Computed values

Compound & Space group & System & Functional & Remark & Result \\
\hline
the gas-phase ion-pair formation e⁻ + ZrCl2(OH) → ZrCl2⁺ + OH⁻ + e⁻ & - & - & r²SCAN-D4//ωB97X-D3(BJ) & not checked against measurements & thermodynamic energy threshold E$_{thr}$ at 0 K 11.18 eV \\
amorphous Si$_2$N$_2$O surface with 1.7 NH$_2$/nm², 3.4 OH/nm² and 3.4 NH/nm² & - & etch step (*NH)2(*O)Si(OH) + HCl(g) → (*NH)(*O)SiCl(OH) + *NH2 (HCl breaking the Si-N back bond), at the silicon atom that originally has 1.62 and 1.66 Å Si-O bonds and 1.70 and 1.73 Å Si-N bonds, losing the 1.73 Å bond, 1.18 nm² per cell & transition-state theory on rev-vdW-DF2//r²SCAN+rVV10 & r2SCAN+rVV10 missed its lab check on barriers; a higher saddle may lie on the way; a proton is already shared or passed in the adsorbed state; its edge-sharing tetrahedra may be unusually reactive; one patch of a glass that a learned potential made; one site of one small amorphous model; the saddle covers only a later part of the step; the surface is metastable, as it has a lower form & log10(k/s⁻¹) for barrier crossing from the adsorbed state at 25 °C -2.6; log10(k/s⁻¹) for barrier crossing from the adsorbed state at 250 °C 3.9; log10(k/s⁻¹) for barrier crossing from the adsorbed state at 600 °C 7.4 \\
alpha-Ga$_2$O$_3$ & - & point defect $\mathrm{W_{i}}$, at the chemical-potential limit giving the lowest formation energy, Δμ(W) = 0 eV (elemental reference) & r²SCAN with HSE06 band edges & a lower state may be missing; not checked against measurements & formation energy E$_f$ of the defect with charge +2 for a Fermi level at the top of the valence band -1.05 eV \\
amorphous Si$_3$N$_4$ slab terminated by F (4.3 per nm²) and NH (4.3 per nm²) & - & reaction F* + HfCl4 → Cl* + HfFCl3, in-plane cell area 1.16 nm² & rev-vdW-DF2//r²SCAN+rVV10 & r2SCAN+rVV10 missed its lab check on barriers; its edge-sharing tetrahedra may be unusually reactive; one patch of a glass that a learned potential made; the slab has a lower form & E$_a$ from the adsorbed state 1.09 eV; E$_{TS}$ − E(separated reactants) 0.29 eV \\
P42/nmc tetragonal HfO$_2$ containing 6.25% indium and 6.25% tantalum on the metal sites & - & relaxed lattice parameters and positions (zero stress), one Hf$_{28}$In$_2$Ta$_2$O$_{64}$ SQS, no configurational averaging & HSE06 hybrid DFT & not checked against measurements; the tetragonal cell is distorted, and is tetragonal only on average & calculated band gap (counting any defect levels) 5.53 eV \\
gaseous Mo(dmae)2 & - & name: bis(2-dimethylaminoethoxo)molybdenum & PBE0-D3(BJ)//ωB97X-D3(BJ) & not checked against measurements; a ground state's spin is unsure & IE_v 5.33 eV; adiabatic IP 4.70 eV \\
elementary step *H$_2$O + *I → *HI + *OH on the Si-terminated RhSi(011) surface (MnP structure, b < a < c) & - & - & rev-vdW-DF2 & this method missed its lab check; a lower minimum lies just before the saddle; the saddle is mainly another motion than the bond's breaking & E$_a$ relative to separately adsorbed reactants 0.48 eV \\
surface step RuCl$_2$* + H* → RuCl* + HCl* on the (0001) face of ruthenium & - & - & RPBE//rev-vdW-DF2 & this method puts whole depositions too far uphill & ΔE$_{rxn}$ (species adsorbed separately) 1.30 eV \\
clean (100) surface of TiN & - & bis(ethylcyclopentadienyl)ruthenium adsorbed on a full inhibitor layer of benzotriazole (bound by benzotriazole → C6H4N3* + ½ H2; 5.0 per nm²), in-plane cell area 1.78 nm² & optB88-vdW//r²SCAN+rVV10 & not checked against measurements & E$_{ads}$ of the molecule (negative = bound) -0.89 eV \\
N on O's site in amorphous Ga-Zn oxide (Ga:Zn = 5:1) & - & charge +1, as N bonded to an O, with O bonded to Zn at 1.93 Å, Ga at 1.97 Å, and N bonded to Ga at 1.91 Å, Ga at 2.00 Å, Ga at 2.27 Å & r2SCAN meta-GGA & a learned potential made the glass & O–N distance 1.498 Å; highest harmonic frequency from a partial Hessian of the defect atoms only 842 cm-1; Bader partial charge on that oxygen -0.90 e; Bader partial charge on that nitrogen -0.88 e \\
rock-salt HgTe & No. 225 & after r2SCAN structural relaxation & HSE06 hybrid DFT & without dispersion, so weakly bound layers or chains may lie too far apart; the lattice has imaginary phonons at 295 K in one or more functionals & Sharvin conductance per unit area through the (001) plane 0.547 ×10¹⁵ S/m²; Sharvin conductance per unit area through the (110) plane 0.604 ×10¹⁵ S/m²; Sharvin conductance per unit area through the (111) plane 0.616 ×10¹⁵ S/m² \\
am-In$_2$O$_3$ & - & O atom (neighbours In at 2.04 Å (which has 4 O), In at 2.08 Å (6 O), In at 2.15 Å (5 O); 2.31 Å from the defect) at an O vacancy (charge 0; the missing O was bonded to 4 In; nearest metals In at 1.8 Å, In at 2.0 Å, In at 2.6 Å, In at 3.0 Å and In at 3.7 Å) & LAK on r²SCAN geometries & such values missed their lab check; a learned potential made the glass; it may ionize in a larger cell & ¹⁷O quadrupolar coupling constant C_Q 3.43 MHz; electric field gradient asymmetry parameter 0.57 \\